DFT results

vdW-DF3-opt1 gives HfPt<sub>2</sub>SSe<sub>5</sub> (P3m1) a density of states within about 0.2 eV of the Fermi energy of 0.105 states/eV per atom.
AM05 gives B11 TiAg (P4/nmm) (remark: without LO-TO splitting) a highest phonon wavenumber at q = 0 (without LO–TO splitting) of 303 cm^-1.
DFT (PBEsol) gives KScTe<sub>2</sub> (P6<sub>3</sub>/mmc) a lowest zone-center optical phonon frequency (negative if imaginary) of 32.49 cm^-1.
DFT (LDA) gives Ga2Al2B3Sb7 (I-4m2) a cell volume per atom of 23.2 A^3/atom.
HISS predicts that BaCdCu2O4 (Cmmm) has a cell volume per atom of 15.9 A^3/atom.
evGW0@r²SCAN gives In2Ga2AlP5 (R3m) a calculated lowest direct bandgap of 1.949 eV.
DFT (PBEsol) gives Ga<sub>2</sub>AlP<sub>2</sub>N (I-4m2) a conduction-band effective mass of 0.15 m_e.
DFT (r2SCAN) predicts that ordered In<sub>0.4</sub>Ga<sub>0.2</sub>Al<sub>0.4</sub>N (R3m) ([1-100] axis strained uniaxially by +2%) has a strain energy of 3.559 meV per atom and a σ (uniaxial, tension positive) of 4.560 GPa.
DFT (r2SCAN) predicts that CdHg5Te6 (P3m1) (+0.8% uniaxial strain along [0001]) has a lowest zone-center optical phonon frequency (negative if imaginary) of 14.74 cm^-1.
PET-MAD-S 1.6+D3(BJ) (machine-learned potential) gives strontium hexafluoroplumbate (R-3m) (lattice fixed to that of SrGeF<sub>6</sub>) (remark: without LO-TO splitting) a highest phonon wavenumber at q = 0 (without LO–TO splitting) of 674 cm^-1.
DFT (r2SCAN) predicts that chalcopyrite CuBSe<sub>2</sub> (I-42d) (-4.5% isotropic strain within the (100) plane) has a lowest zone-center optical phonon frequency (negative if imaginary) of 61.06 cm^-1.
DFT (PBEsol) gives CuInSiGeO<sub>6</sub> (R3) a transverse elastic wave velocity in the polycrystal of 3.944 km s⁻¹ and a Debye temperature from elastic constants of 617.2 K.